First-principles data

Mg on Hf's site next to Ta on Hf's site in HfZrO4 (space group Pc) (polar orthorhombic phase, Hf and Zr in alternate (001) planes, charge 0, spin 1/2, about C1 symmetry, nucleus: Ta with 7 O at 1.87 to 2.26 Å, part of the defect, 3.76 Å from the atom with the most spin) was studied in DFT-HSE06 (remark: transition-metal guests' couplings missed their lab check; the PAW potential made test molecules' isotropic parts too large; the isotropic part lacks core polarization; in a test radical the isotropic part was over 25% off the all-electron value), where its isotropic hyperfine interaction parameter for tantalum-181 equals -2.76 MHz.